{"formula": "NiMgP", "sg": "P4/nmm", "xc": "HSE06", "average DOS within approximately ±0.4 eV of the Fermi level [states/eV per atom]": 0.345}
{"formula": "AgMo7", "sg": "C2/m", "case": "silver-site gold, 1 out of 4", "xc": "r2SCAN+SOC", "average DOS within approximately ±0.4 eV of the Fermi level [states/eV per atom]": 0.669}
{"formula": "Hf2Si", "sg": "I4/mcm", "xc": "rev-vdW-DF2", "average DOS within approximately ±0.4 eV of the Fermi level [states/eV per atom]": 0.425}
{"formula": "Ni9Sn2Sb", "sg": "I4/mmm", "case": "neutral Ni vacancy (site 3 of 4), 48-atom cell", "xc": "HSE06", "average DOS within approximately ±0.4 eV of the Fermi level [states/eV per atom]": 0.430}
{"formula": "RhZrMg", "sg": "Pnma", "xc": "PBEsol", "average DOS within approximately ±0.4 eV of the Fermi level [states/eV per atom]": 0.619}
{"formula": "Co2Sc5Te", "sg": "Fmmm", "case": "scandium-site vanadium (4-fold site), 1 out of 20", "xc": "HSE06", "average DOS within approximately ±0.4 eV of the Fermi level [states/eV per atom]": 0.528}
{"formula": "Rh2HfLa", "sg": "P4/mmm", "case": "neutral lanthanum-on-hafnium antisite, 32 atoms/cell", "xc": "PBEsol", "average DOS within approximately ±0.4 eV of the Fermi level [states/eV per atom]": 0.768}
{"formula": "Ta2W3MoN6", "sg": "Cm", "xc": "TM", "average DOS within approximately ±0.4 eV of the Fermi level [states/eV per atom]": 0.464}
{"formula": "CaYZn4", "sg": "Immm", "xc": "GAM", "average DOS within approximately ±0.4 eV of the Fermi level [states/eV per atom]": 0.692}
{"formula": "WNb2TaS8", "sg": "P-6m2", "xc": "optB88-vdW", "average DOS within approximately ±0.4 eV of the Fermi level [states/eV per atom]": 0.530}
{"formula": "Al6CuCo5", "sg": "Cmmm", "case": "neutral cobalt-site vacancy (site 2 of 3), 36 atoms/cell", "xc": "r2SCAN", "remark": "doubtful", "average DOS within approximately ±0.4 eV of the Fermi level [states/eV per atom]": 0.359, "spin polarization near the Fermi level [%]": 5.41, "net magnetic moment of the simulation cell (spin only) [Bohr magnetons]": 4.465, "maximum spin magnetic moment on a single atom [Bohr magnetons]": 0.973}
{"formula": "GaMg3", "sg": "Pmmn", "xc": "OFR2", "remark": "doubtful", "average DOS within approximately ±0.4 eV of the Fermi level [states/eV per atom]": 0.389}